| formula | space group | system | theory | distance from the Ag atom to its nearest neighbour, N (charge +3) [Å] | displacement of the Ag atom from the lattice site (charge +3) [Å] | distance from the Ag atom to its nearest neighbour, N (charge +2) [Å] | displacement of the Ag atom from the lattice site (charge +2) [Å] | distance from the Ag atom to its nearest neighbour, N (charge -1) [Å] | displacement of the Ag atom from the lattice site (charge -1) [Å] |
|---|---|---|---|---|---|---|---|---|---|
| Al7BN8 | Cm | Ag atom occupying an Al lattice site (Ag_Al), ordered compound, not a random alloy, Wyckoff site 4b, 4 × N at d_avg = 1.90 Å | r²SCAN | 2.06 | 0.50 | 2.10 | 0.31 | 2.13 | 0.24 |